Simulation summary

Cs₃Ho₂ScTe₆ (C2/m, no. 12) by r2SCAN+rVV10 shifted to the HSE06 gap => refractive index at 589 nm normal to the ab plane 2.65, refractive index along the b axis at 589 nm 2.91, refractive index na at 589 nm 2.91
RbLiPu₂Br₈ (P2/m, no. 10) by r2SCAN+rVV10 shifted to the HSE06 gap => refractive index at 589 nm for light polarized at 35° to a 1.73, principal refractive index at 589 nm (axis inclined 40° to c) 1.82, refractive index along the b axis at 589 nm 1.82
SrCeO₂I (Cmcm, no. 63) by r2SCAN+U shifted to the HSE06 gap => refractive index na at 589 nm 2.00, refractive index along the b axis at 589 nm 1.93, refractive index along the c axis at 589 nm 2.02
C8H15ClFNO4 (P-1) by r2SCAN+rVV10 shifted to the HSE06 gap => refractive index for 589 nm light polarised at an angle of 22° to the b-axis 1.55, principal refractive index at 589 nm (axis inclined 11° to c) 1.57, refractive index at 589 nm for light polarized at 16° to a 1.63
C₈H₇NO₃ (Pc, no. 7) by r2SCAN+rVV10 shifted to the HSE06 gap => refractive index along the b axis at 589 nm 1.64, principal refractive index at 589 nm (axis inclined 30° to c) 1.84, refractive index at 589 nm for light polarized at 30° to a 2.18
RbPbPaS₄ (Imma, no. 74) by r2SCAN+rVV10 shifted to the HSE06 gap => refractive index na at 589 nm 2.63, refractive index along the b axis at 589 nm 2.59, refractive index along the c axis at 589 nm 2.65
gadolinium oxide hydroxide (P2₁/m, no. 11) by r2SCAN shifted to the HSE06 gap => refractive index at 589 nm normal to the ab plane 1.87, refractive index along the b axis at 589 nm 1.92, refractive index na at 589 nm 1.93
KLi₂LaCl₆ (R3, no. 146) by r2SCAN+rVV10 shifted to the HSE06 gap => ordinary-ray index of refraction at a wavelength of 589 nm 1.72, refractive index along the c axis at 589 nm 1.71
La₃CuSiSe₇ (P6₃, no. 173) by r2SCAN+rVV10 shifted to the HSE06 gap => ordinary-ray index of refraction at a wavelength of 589 nm 2.97, refractive index along the c axis at 589 nm 2.85
chromic sulfide (R-3m, no. 166) by r2SCAN+rVV10 shifted to the HSE06 gap => ordinary-ray index of refraction at a wavelength of 589 nm 3.61, refractive index along the c axis at 589 nm 3.26
Mg₅Te₄Se (P3m1, no. 156) by r2SCAN+rVV10 shifted to the HSE06 gap => ordinary-ray index of refraction at a wavelength of 589 nm 2.36, refractive index along the c axis at 589 nm 2.39
K₃Cu₂Cl₉ (P-3m1, no. 164) by r2SCAN shifted to the HSE06 gap => ordinary-ray index of refraction at a wavelength of 589 nm 2.81, refractive index along the c axis at 589 nm 2.95
RbLiS (P4/nmm, no. 129) by r2SCAN shifted to the HSE06 gap => ordinary-ray index of refraction at a wavelength of 589 nm 1.97, refractive index along the c axis at 589 nm 1.98
NiP₂TeO₈ (P2₁/m, no. 11) by r2SCAN+U shifted to the HSE06 gap => principal refractive index at 589 nm (axis inclined 37° to c) 1.82, refractive index along the b axis at 589 nm 1.91, refractive index at 589 nm for light polarized at 47° to a 1.94
CsLaSe₄ (P4/nbm, no. 125) by r2SCAN+rVV10 shifted to the HSE06 gap => ordinary-ray index of refraction at a wavelength of 589 nm 2.88, refractive index along the c axis at 589 nm 2.33
K₃CaHg₂F₉ (P-3m1, no. 164) by r2SCAN shifted to the HSE06 gap => ordinary-ray index of refraction at a wavelength of 589 nm 1.53, refractive index along the c axis at 589 nm 1.52
C₂₂H₂₄N₄O₁₀ (P-1, no. 2) by r2SCAN+rVV10 shifted to the HSE06 gap => refractive index for 589 nm light polarised at an angle of 18° to the b-axis 1.50, principal refractive index at 589 nm (axis inclined 21° to c) 1.83, refractive index at 589 nm for light polarized at 33° to a 2.09
CsIrS₂ (R-3m, no. 166) by r2SCAN shifted to the HSE06 gap => ordinary-ray index of refraction at a wavelength of 589 nm 3.26, refractive index along the c axis at 589 nm 2.59
CsTiW2O8 (C2/m) by r2SCAN+U shifted to the HSE06 gap => principal refractive index at 589 nm (axis inclined 42° to c) 1.85, refractive index at 589 nm for light polarized at 44° to a 1.90, refractive index for 589 nm light polarised at an angle of 15° to the b-axis 1.94
K2OsBr2Cl4 (C2/m) by r2SCAN+rVV10 shifted to the HSE06 gap => principal refractive index at 589 nm (axis inclined 53° to c) 1.93, refractive index for 589 nm light polarised at an angle of 41° to the b-axis 1.98, refractive index at 589 nm for light polarized at 35° to a 2.38
C₁₃H₈Br₂INO (P-1, no. 2) by r2SCAN+rVV10 shifted to the HSE06 gap => refractive index at 589 nm for light polarized at 35° to a 1.68, refractive index for 589 nm light polarised at an angle of 29° to the b-axis 2.10, principal refractive index at 589 nm (axis inclined 33° to c) 2.75
C₁₂H₁₀ClF₃O₃ (P-1, no. 2) by r2SCAN+rVV10 shifted to the HSE06 gap => n(589 nm) nearly ⊥ bc 1.55, principal refractive index at 589 nm (axis inclined 40° to c) 1.76, refractive index for 589 nm light polarised at an angle of 28° to the b-axis 1.92
Rb2USCl5 (I4mm) by r2SCAN+U shifted to the HSE06 gap => ordinary-ray index of refraction at a wavelength of 589 nm 1.81, refractive index along the c axis at 589 nm 2.01
Ba3AgSi2O8 (C2/m) by r2SCAN shifted to the HSE06 gap => refractive index na at 589 nm 2.06, refractive index along the b axis at 589 nm 1.90, refractive index at 589 nm normal to the ab plane 2.88